First-principles data

At the r2SCAN+rVV10 level, BaSe (Pm-3m) shows a bulk modulus of 45 GPa. When BaSe (Fm-3m) is measured, the bulk modulus is 41.5 GPa.
According to r2SCAN, hexagonal delafossite YCuO2 has an energy of formation of -2.59 eV/atom.
At the r2SCAN+rVV10 level, BiRu2O5 (P4/mmm, no. 123) shows a largest atomic moment of 0.75 μB, a magnetisation of 0.00 T, a size of the spin polarisation at Fermi level of 0.00 % and a lead of parallel spins over the best other order of -12 meV per magnetic atom.
At the r2SCAN+rVV10 level, ZrSe2S (Pnma) shows a density of 5.13 g/cm³, an energy above competing phases of -14 meV/atom and a cohesive energy of 4.95 eV/atom.
According to r2SCAN+rVV10, Y2RuO7 (P21) has a volume of 14.0 Å³/atom.
According to r2SCAN+rVV10, Ba2YBiO6 (R-3, no. 148) has a density of 7.07 g/cm³, an energy above competing phases of -99 meV/atom and a cohesive energy of 5.59 eV/atom.
According to r2SCAN+rVV10, Au2IrWSe6 (P1, no. 1) has a density of 8.77 g/cm³, an energy above competing phases of 143 meV/atom, a cohesive energy of 4.20 eV/atom and a states at Fermi level of 0.30 per eV per atom.
At the r2SCAN level, Y2ZnRuO6 (Pmmm) shows a largest atomic moment of 0.57 μB, a magnetisation of 0.00 T and a lead of parallel spins over the best other order of -62 meV per magnetic atom.